First-principles data

Calculations on I at a vacancy trap on the Ti sublattice of intermetallic TiAl3 (I4/mmm, tetragonal) (I coordination: 3 Ti + 9 Al, one Al atom shifted from Al site to Ti site) with r2SCAN meta-GGA yield a lowest of the three local vibrational mode energies of I (host atoms fixed) of 16 meV, an energy quantum of the second-highest of the three localised iodine vibrations with the host held fixed of 17 meV and a highest of the three localised-mode energies of iodine (frozen host) of 18 meV.